Computed values

Ti₃SnS₈ (P4̄m2) by rev-vdW-DF2 → E_f -1.0 eV/atom
Ge₂Ga₂Te₅ (Cm) by PBE → E_f -0.1 eV/atom
In₄Ga₃P₆As (R3m) by PBEsol → E_f -0.2 eV/atom
WZrS₃Te (P6̄m2) by PBE+D3(BJ) → E_f -0.9 eV/atom